DFT results

Q: What does HSE give for BaPdSi3 (I4mm) (r2SCAN structure)?
A: The mean Fermi velocity is 8.78 ×10⁵ m/s.

Q: What does ωB97M-V//ωB97X-D3(BJ) give for the gas-phase dissociative ionization e⁻ + GaH(NMe2)2 → Ga(NMe2)2⁺ + H + 2 e⁻ (remark: not checked against measurements)?
A: The thermochemical threshold energy at 0 K is 9.70 eV.